GGA-PBEsol gives the band of the bend of OH bonded to Si (mixed with the Si-O stretch of OH bonded to Si; motion of the slab's own bonds; 2 modes per cell) at the reacting site after the step O-Mo(NMe2)3* → O-MoH(NMe2)2* + MeN=CH2 (earlier: Mo(NMe2)4 binds at O-H and loses NMe2 as HNMe2) on alpha-cristobalite SiO2 (101) surface carrying 4.9 × 10¹⁴ single silanols/cm² (computational cell 1.6 nm² in area) (remark: not checked against measurements; the product may have lower forms) an infrared intensity (per cell, field normal to the surface) of 29 km/mol.